Simulation summary

formula, symmetry, system, method, remark, result
Al vacancy hopping along the symmetric Σ3 (111)[1-10] tilt boundary in CsCl-structure RuAl, -, -, GGA-PBEsol, not checked against measurements, migration barrier along [1-10] 2.32 eV; migration barrier along [11-2] 2.32 eV
the Al adatom on Al/Lu-terminated C15 Al2Lu(110), -, "ideal cut, lowest-energy termination", r2SCAN meta-GGA, this method missed its lab check on pure metals' adatoms; a lower path may exist; uses lower magnetic states in which it wasn't relaxed; a lower electronic state may exist; this ideal face wouldn't be stable in equilibrium, diffusion barrier Em perpendicular to [-110] 1.98 eV
Ti2CN, "I4_1/amd, no. 141", "Mo diffusion by exchange with a vacancy, ordered compound, not a random alloy, X_Ti–V_Ti pair (X = migrating atom)", HSE06 on r2SCAN geometries, not checked against measurements; a hybrid on so coarse a k-mesh is unreliable in a metal; activation energies built on it missed their lab check, migration energy along [100] 4.58 eV
the Rh adatom on Rh/Si-terminated MnP-type RhSi(010), -, ideal cut, r2SCAN meta-GGA, this method missed its lab check on pure metals' adatoms; a lower path may exist, "diffusion barrier Em perpendicular to [100] 2.37 eV; total activation energy of diffusion (E_form + E_mig), direction perpendicular to [100], stoichiometric crystal at 300 °C 2.76 eV"
Ti2N, "P4_2/mnm, no. 136", Ni_i diffusion, RPBE on r2SCAN geometries, not checked against measurements, migration energy along [001] 0.49 eV; migration barrier in all three dimensions 2.63 eV; highest saddle-point energy along the Ni diffusion path relative to bulk Ni 2.97 eV
Ti2AlN, "P6_3/mmc, no. 194", Co_i diffusion, r2SCAN meta-GGA, not checked against measurements, "in-plane migration barrier, (001) plane 0.39 eV; upper bound on the migration barrier for three-dimensional diffusion 5.36 eV; highest saddle-point energy along the Co diffusion path relative to bulk Co 1.85 eV"
Hf_ad on Hf/Si-terminated C49-HfSi2(001), -, without surface reconstruction, r2SCAN meta-GGA, this method missed its lab check on pure metals' adatoms; its lowest form is Hf on Si's site plus Si adatom; a lower path may exist; uses lower magnetic states in which it wasn't relaxed; this ideal face wouldn't be stable in equilibrium, "migration barrier along [100] 1.19 eV; Arrhenius activation energy for diffusion (formation + migration) in direction [100], stoichiometric material at 300 °C 3.44 eV; ETS − E(lowest metastable state) on the migration path along [100] 0.95 eV; transition-state energy relative to the unreconstructed defect for migration along [100] 1.10 eV; diffusion barrier Em perpendicular to [100] 3.31 eV; total activation energy of diffusion (E_form + E_mig), direction perpendicular to [100], stoichiometric crystal at 300 °C 5.56 eV"
WN, "Pm-3m, no. 221", Li_i diffusion, RPBE on r2SCAN geometries, not checked against measurements, migration barrier in all three dimensions 6.83 eV; highest saddle-point energy along the Li diffusion path relative to bulk Li 5.28 eV
Ni, -, "H_i diffusion, path: the lowest for long-range travel", GGA-PBEsol, -, migration energy 0.47 eV
MoC, "P-6m2, no. 187", "Co diffusion by exchange with a vacancy, substitutional on the Mo site, paired with V_Mo", HSE06 on r2SCAN geometries, not checked against measurements; a hybrid on so coarse a k-mesh is unreliable in a metal; activation energies built on it missed their lab check, "in-plane migration barrier, (001) plane 2.61 eV"
GaN, -, "Pd_i diffusion, path: the lowest for long-range travel within one plane, charge 0", r2SCAN meta-GGA, not checked against measurements, "migration energy 0.69 eV; pressure derivative of the migration barrier, dE_m/dP -0.3 Å^3; biaxial strain sensitivity of the activation energy for migration, (001) plane, tension positive 75 meV/%; lower limit over orientations of the slope of hopping barrier versus tensile strain, uniaxial loading along [100] 6 meV/%; maximum strain derivative of the migration barrier over orientations, uniaxial stress along [100] (tensile strain positive) 48 meV/%"
ZrSi, "Cmcm, no. 63", native Zr interstitial (Zr_i), GGA-PBEsol, the same calculation in r2SCAN missed its lab check on diffusion in compounds; its lowest form is Zr on Si's site plus Si interstitial; a lower path may exist, "migration energy along the c axis 1.14 eV; activation energy for diffusion along c (formation + migration), stoichiometric crystal at 300 °C 9.14 eV; migration barrier along the c axis relative to the lowest metastable state on the path 0.28 eV"
ZrN, "Fm-3m, no. 225", Ti_i diffusion, r2SCAN meta-GGA, not checked against measurements, migration barrier in all three dimensions 0.69 eV; highest saddle-point energy along the Ti diffusion path relative to bulk Ti 8.95 eV
zircon-type ZrSiO4, -, "Cu_i diffusion, path: the lowest for long-range travel along one line, charge +1", HSE06 hybrid DFT, not checked against measurements, "migration energy 0.05 eV; pressure derivative of the migration barrier, dE_m/dP 0.3 Å^3; biaxial strain sensitivity of the activation energy for migration, (001) plane, tension positive -12 meV/%; lower limit over orientations of the slope of hopping barrier versus tensile strain, uniaxial loading along [100] -6 meV/%; maximum strain derivative of the migration barrier over orientations, uniaxial stress along [100] (tensile strain positive) -6 meV/%"
diffusion of the Sc self-interstitial along the Σ5 (210)[001] symmetric tilt grain boundary in L12 Al3Sc, -, -, r2SCAN meta-GGA, "not checked against measurements; the defect's lowest form includes an antisite, and might come apart; a path might leave an antisite behind", migration barrier along [001] 1.94 eV
adsorbed Ta atom on the Si termination of C40 TaSi2(10-11), -, top atoms rearranged into the most stable geometry found in the bulk-terminated surface cell, GGA-PBEsol, the same calculation in r2SCAN missed its lab check on pure metals' adatoms; its lowest form is Ta on Si's site plus Si adatom; a lower path may exist, "migration barrier along [010] 1.54 eV; Arrhenius activation energy for diffusion (formation + migration) in direction [010], stoichiometric material at 300 °C 2.95 eV; transition-state energy relative to the unreconstructed defect for migration along [010] 1.33 eV; diffusion barrier Em perpendicular to [010] 1.64 eV; total activation energy of diffusion (E_form + E_mig), direction perpendicular to [010], stoichiometric crystal at 300 °C 3.05 eV; migration barrier across [010] relative to the lowest metastable state on the path 1.43 eV"
Cu, Fm-3m, "Ni migration by the vacancy mechanism, on Cu's site, paired with a vacancy of Cu", RPBE on r2SCAN geometries, not checked against measurements, migration barrier in all three dimensions 0.99 eV; energy of the highest solute–vacancy exchange transition state above the lowest-energy solute–vacancy pair 0.99 eV; binding energy of the solute–vacancy pair (positive values mean binding) 0.00 eV
CoSi2, "Fm-3m, no. 225", Li_i diffusion, RPBE on r2SCAN geometries, not checked against measurements, migration barrier in all three dimensions 2.41 eV; highest saddle-point energy along the Li diffusion path relative to bulk Li 2.28 eV
NbC, Fm-3m, "Al migration by the vacancy mechanism, on Nb's site, paired with a vacancy of Nb", optB86b-vdW on r2SCAN geometries, not checked against measurements; activation energies built on it missed their lab check, migration barrier in all three dimensions 4.71 eV; energy of the highest solute–vacancy exchange transition state above the lowest-energy solute–vacancy pair 2.06 eV
ZnO, -, "Cr_i diffusion, path: the lowest for long-range travel within one plane, charge +3", r2SCAN meta-GGA, not checked against measurements, "migration energy 1.35 eV; pressure derivative of the migration barrier, dE_m/dP 6.9 Å^3"
the Al vacancy on Al-terminated C2/m Al8Mo3(201), -, "top atoms shifted to the lowest form found in the cut's own cell, cell with β = 101°", GGA-PBEsol, the same calculation in r2SCAN missed its lab check on pure metals' adatoms; its lowest form is 3 × Al vacancy plus 2 × Al adatom; a lower form of the defect may exist; may depend on the cell's size; this form of the face wouldn't be stable in equilibrium, diffusion barrier Em perpendicular to [0-10] 1.43 eV; ETS − E(unreconstructed defect) for migration across [0-10] 1.20 eV
Ti2AlC, P63/mmc, "Co migration by the vacancy mechanism, on Al's site, paired with a vacancy of Al", RPBE on r2SCAN geometries, not checked against measurements; a lower path may be missing; activation energies built on it missed their lab check, "in-plane migration barrier, (001) plane 0.85 eV; energy of the highest solute–vacancy exchange transition state above the lowest-energy solute–vacancy pair 0.35 eV"
diffusion of the Si vacancy along the coherent interface of C54 TiSi2(001) with O-terminated α-quartz SiO2(0001), -, "surface meshes matched 1:1, azimuthal rotation 0.1°, epitaxial strains in SiO2 of -2.9% and -3.4%, Miller indices for a < b < c", GGA-PBEsol, the same calculation in r2SCAN missed its lab check; an idealized interface, "migration barrier along [110] 1.50 eV; migration energy in the plane, orthogonal to [110] 1.37 eV; minimum migration barrier over directions, relative to the bulk value 0.88 eV; migration barrier in the easiest direction minus the bulk's, plus the segregation energy -1.73 eV"
TiN, "Fm-3m, no. 225", "Cu diffusion by exchange with a vacancy, substitutional on the N site, paired with V_N", r2SCAN meta-GGA, not checked against measurements; activation energies built on it missed their lab check, migration barrier in all three dimensions 2.89 eV; energy of the highest solute–vacancy exchange transition state above the lowest-energy solute–vacancy pair 1.88 eV
HfSi, "Pnma, no. 62", complex of one Hf atom on an Si site and one Si vacancy, RPBE, the same calculation in r2SCAN missed its lab check on diffusion in compounds, "migration barrier along the a axis 3.21 eV; total activation enthalpy of diffusion along [100], ΔHf + ΔHm, at stoichiometry and 300 °C 8.85 eV; b-axis migration barrier 1.76 eV; activation energy Q for diffusion ∥ b, defect formation energy plus migration barrier, stoichiometric compound at 300 °C 7.40 eV; migration energy along the c axis 3.21 eV; activation energy for diffusion along c (formation + migration), stoichiometric crystal at 300 °C 8.85 eV"
Mo2N, "I4_1/amd, no. 141", Ta_i diffusion, optB86b-vdW on r2SCAN geometries, "not checked against measurements; the host's order may not be its lowest; the perfect host can distort, which makes this less sure; the whole cell distorts, so it may depend on the cell's size; a lower, rearranged form of the interstitial may be missing; a lower path may be missing", "migration energy along [100] 1.19 eV; upper bound on the migration barrier for three-dimensional diffusion 1.72 eV; highest saddle-point energy along the Ta diffusion path relative to bulk Ta 6.90 eV; activation energy for migration as a true interstitial, with no stop on a host atom's site 1.31 eV"
m-HfO2, -, "Ca_i diffusion, path: the lowest for long-range travel within one plane, charge +2", r2SCAN meta-GGA, not checked against measurements, migration energy 2.34 eV
Nb, "Im-3m, no. 229", Cu_i diffusion, optB86b-vdW on r2SCAN geometries, not checked against measurements; activation energies built on it missed their lab check, migration barrier in all three dimensions 0.04 eV
NbB2, "P6/mmm, no. 191", Ru_i diffusion, optB86b-vdW on r2SCAN geometries, not checked against measurements, "in-plane migration barrier, (001) plane 3.08 eV; upper bound on the migration barrier for three-dimensional diffusion 3.42 eV; highest saddle-point energy along the Ru diffusion path relative to bulk Ru 9.69 eV; relative energy of the true interstitial configuration, referenced to the most stable configuration with the atom on a host site 2.98 eV; activation energy for migration as a true interstitial, with no stop on a host atom's site 0.10 eV"
silicon adatom on the silicon-terminated (021) face of C49-phase ZrSi2, -, without surface reconstruction, GGA-PBEsol, "the same calculation in r2SCAN missed its lab check on pure metals' adatoms; another, rearranged cut of this plane is lower; this ideal face wouldn't be stable in equilibrium", migration barrier along [100] 0.14 eV; ETS − E(lowest metastable state) on the migration path along [100] 0.14 eV
YSi, Cmcm, Y-Si divacancy, GGA-PBEsol, the same calculation in r2SCAN missed its lab check on diffusion in compounds; a lower path may exist, "migration barrier along the a axis 1.86 eV; total activation enthalpy of diffusion along [100], ΔHf + ΔHm, at stoichiometry and 300 °C 5.65 eV; b-axis migration barrier 1.86 eV; activation energy Q for diffusion ∥ b, defect formation energy plus migration barrier, stoichiometric compound at 300 °C 5.65 eV; migration energy along the c axis 1.39 eV; activation energy for diffusion along c (formation + migration), stoichiometric crystal at 300 °C 5.18 eV"
BN, "F-43m, no. 216", "diffusion of the Si_B-V_B complex, path: the lowest for long-range travel, charge -2", GGA-PBEsol, not checked against measurements, "migration energy 3.60 eV; pressure derivative of the migration barrier, dE_m/dP 0.7 Å^3; biaxial strain sensitivity of the activation energy for migration, (001) plane, tension positive, signed minimum over orientations -122 meV/%; strain derivative of the migration barrier for biaxial strain in the (001) plane (tensile positive), maximum over orientations 145 meV/%; lower limit over orientations of the slope of hopping barrier versus tensile strain, uniaxial loading along [110] -62 meV/%; maximum strain derivative of the migration barrier over orientations, uniaxial stress along [110] (tensile strain positive) 77 meV/%"